First-principles data

| compound | symmetry | case | method | remark | result |
|---|---|---|---|---|---|
| CrRu3 (001) surface | Pmmn, No. 59 | 13.8 Å thin film | mBEEF | - | electronic DOS in a window of about ±0.2 eV centered on the Fermi energy 0.907 states/eV per atom |
| BiAs3 | R-3m | (0001) surface, 7.3 Å film | v2-sregTM | doubtful | electronic DOS in a window of about ±0.2 eV centered on the Fermi energy 0.164 states/eV per atom |
| Zr2InAl | I-4m2, No. 119 | - | DFT-PBEsol | - | electronic DOS in a window of about ±0.2 eV centered on the Fermi energy 0.604 states/eV per atom; average electron speed at the Fermi level 3.128 10⁵ m/s; modulus of rigidity (Hill average) 40.83 GPa; Young's modulus (Voigt–Reuss–Hill average) 108.3 GPa; elastic stiffness c11 147.5 GPa; elastic stiffness c12 134.0 GPa |
| CaCu2Al (11-20) surface | R-3m, No. 166 | 12.6 Å thin film | DFT (r2SCAN) | - | electronic DOS in a window of about ±0.2 eV centered on the Fermi energy 0.521 states/eV per atom |
| Sr2Ag2In | P4/mbm, No. 127 | - | HISS | - | electronic DOS in a window of about ±0.2 eV centered on the Fermi energy 0.426 states/eV per atom |
| Zr6CuAs2 | P-62m, No. 189 | - | DFT-PBEsol | - | electronic DOS in a window of about ±0.2 eV centered on the Fermi energy 0.933 states/eV per atom; modulus of rigidity (Hill average) 68.63 GPa; Young's modulus (Voigt–Reuss–Hill average) 175.4 GPa; elastic stiffness c11 220.3 GPa; elastic stiffness c12 93.13 GPa; elastic stiffness c13 90.70 GPa |
| Ti4C2SSe (11-20) surface | P-6m2, No. 187 | 4.8 Å thin film | DFT (r2SCAN) | doubtful | electronic DOS in a window of about ±0.2 eV centered on the Fermi energy 0.384 states/eV per atom |
| Hf2NbAl | Cmcm, No. 63 | - | DFT (r2SCAN) | - | electronic DOS in a window of about ±0.2 eV centered on the Fermi energy 0.748 states/eV per atom |
| B19′ NiTi (001) surface | - | 9.3 Å thin film | hybrid DFT (HSE06) | - | electronic DOS in a window of about ±0.2 eV centered on the Fermi energy 0.352 states/eV per atom |
| SrCa2Au | P4mm, No. 99 | - | DFT (r2SCAN) | - | electronic DOS in a window of about ±0.2 eV centered on the Fermi energy 0.847 states/eV per atom; average electron speed at the Fermi level 3.794 10⁵ m/s |
| BaMgCu2 | R-3m | (11-20) surface, 9.0 Å film | DFT (r2SCAN) | - | electronic DOS in a window of about ±0.2 eV centered on the Fermi energy 0.555 states/eV per atom |
| TiAu2Cu (110) surface | P4/mmm, No. 123 | 8.4 Å thin film | DFT (LDA) | - | electronic DOS in a window of about ±0.2 eV centered on the Fermi energy 0.900 states/eV per atom; electron spin polarization in an energy window around E_F 3.22 %; largest single-site spin moment (m_max) 0.572 μB |
| IrB3 | P63/mmc | (11-20) surface, 7.3 Å film | TM | - | electronic DOS in a window of about ±0.2 eV centered on the Fermi energy 0.437 states/eV per atom |
| NbPd2 | - | slab model of the (110) surface, film thickness ~9 Å | DFT (LDA) | - | electronic DOS in a window of about ±0.2 eV centered on the Fermi energy 0.810 states/eV per atom |
| Y6ZnSe5 (010) surface | C2/m, No. 12 | 12.1 Å thin film | vdW-DF2 | - | electronic DOS in a window of about ±0.2 eV centered on the Fermi energy 0.539 states/eV per atom |
| Mg2Ir2Al (100) surface | Immm, No. 71 | 3.9 Å thin film | optPBE-vdW | - | electronic DOS in a window of about ±0.2 eV centered on the Fermi energy 1.251 states/eV per atom |